DFT results

- NaGeP (space group P6_3mc): r2SCAN electron density-of-states effective mass 1.062 m_0, electron effective mass in the lightest direction 0.232 m_0, effective electron mass mn* in the direction of largest mass 0.588 m_0, vertical energy gap from the conduction band edge to the next band up 0.92 eV, DOS effective mass md* for holes 3.076 m_0, effective hole mass mh* along the direction of smallest mass 0.16 m_0